| crystal | symmetry | functional | DOS within ~0.4 eV of E_F [states/eV per atom] | Hill shear modulus [GPa] | Hill-averaged Young's modulus [GPa] | Poisson's ratio from the Hill-averaged bulk and shear moduli | polycrystalline longitudinal elastic wave velocity v_l [km s⁻¹] | shear sound speed (polycrystalline) [km s⁻¹] |
|---|---|---|---|---|---|---|---|---|
| Ta3Pt2Ni | P21/m | DFT-PBEsol | 0.837 | 47.61 | 133.8 | 0.405 | 4.162 | 1.661 |